Calculated properties

Crystal; Case; Theory; Remark; Result
gaseous SiBr(NMe2)2; name: bromobis(dimethylamido)silicon; binary-encounter-Bethe (BEB) theory on Hartree-Fock orbitals with an ωB97M-V threshold; this method missed its lab check; maximum total electron-impact ionization cross section 22.1 Å²
gaseous Sc(NEtMe)2(OH); name: bis(ethylmethylamido)(hydroxo)scandium; binary-encounter-Bethe (BEB) theory on Hartree-Fock orbitals with an ωB97M-V threshold; not checked against measurements; "maximum total electron-impact ionization cross section 26.2 Å²; electron ionization (EI) cross-section peak energy 78 eV"
gaseous MnCl(CO)2; name: dicarbonylchloromanganese; binary-encounter-Bethe (BEB) theory on G0W0 levels//ωB97X-D3(BJ); not checked against measurements; "maximum total electron-impact ionization cross section 13.3 Å²; electron ionization (EI) cross-section peak energy 86 eV"
gaseous AlMe(vinyl); name: methyl(vinyl)aluminium; binary-encounter-Bethe (BEB) theory on G0W0 levels//ωB97X-D3(BJ); this method missed its lab check; maximum total electron-impact ionization cross section 12.3 Å²